With PBEsol on HSE06 geometries, we obtain for a nitrogen–boron divacancy (V_N–V_B) in c-BN (charge +2, spin 1, about C3v symmetry, nucleus: N with 3 B at 1.52 to 1.53 Å, with the most spin, mean of 3 alike) an isotropic ¹⁴N hyperfine coupling a of 19.7 MHz, an axial ¹⁴N hyperfine coupling b (A∥ = a + 2b) of 12.4 MHz, a quadrupole coupling eQVzz/h of ¹⁴N of 1.33 MHz and a net spin on the atom (in its Voronoi cell) of 0.479 electrons.